[r²SCAN] Cr1 Hf4 Zn3 in P4/mmm: electronic DOS at the Fermi energy = 0.49 per eV per atom